Calculated properties

Q: What does r2SCAN give for CdBeO2 (Pna21)?
A: The mean atomic volume is 10 Å³ per atom.

Q: What does r2SCAN give for hexagonal DyV6Sn6 (No. 191)?
A: The B_0 is 129 GPa.

Q: What does r2SCAN give for Li2SrGeO2S2 (C2)?
A: The hole effective mass at 13° from [101] is 4.0 m0, the hole effective mass at 8° from [10−1] is 5.8 m0 and the effective mass of holes in the b direction is 7.5 m0.

Task: estimate the r2SCAN+U shifted to the HSE06 gap result for monoclinic La2CoSnO6 (No. 12).
Answer: index of refraction for 589 nm light polarized perpendicular to the bc-plane 2.09, index of refraction along b at a wavelength of 589 nm 2.10 and refractive index n_c at 589 nm 2.15

Q: What does r2SCAN+rVV10 give for 1T-vanadium disulfide?
A: The mean atomic volume is 18 Å³ per atom.

Q: What does r2SCAN shifted to the HSE06 gap give for rhombohedral Tl5BiF8 (No. 166)?
A: The refractive index at 589 nm (E ⊥ c) is 1.83 and the refractive index n_c at 589 nm is 1.84.

Q: What does r2SCAN give for hexagonal BaAlSi (No. 194)?
A: The elastic constant C11 is 123 GPa, the elastic constant C12 is 31.9 GPa, the elastic constant C13 is 21.7 GPa, the elastic constant C33 is 82.7 GPa and the elastic constant C44 is 37.8 GPa.

Task: estimate the r2SCAN result for rhombohedral Ca3Au2 (No. 148).
Answer: N_3d(E_F) of Ca in states/(eV·Ca atom) 0.43 and N_5d(E_F) of Au in states/(eV·Au atom) 0.035